Simulation summary

formula; symmetry; case; theory; result; observed
TaWC; P3m1; (11-20) surface, 9.2 Å film; r²SCAN+rVV10; density of states within about 0.2 eV of the Fermi level 0.590 states/eV per atom; -
AlN; -; neutral vacancy on the aluminum sublattice (VAl), 36-atom supercell; HSE06@PBE; "net spin moment of the cell 3 μB; largest spin moment on one atom 0.221 μB"; -
ScInN2; C2/m; (010) surface, 6.5 Å film; PBEsol; "mean distance to the nearest neighbour 2.121 Å; distance between the film's outermost nuclei 4.951 Å; shortest distance between two atoms 2.030 Å"; -
zinc-blende AlP; F-43m; -; r2SCAN; formation energy -0.75 eV per atom; formation enthalpy -39.8 kcal/mol (298 K)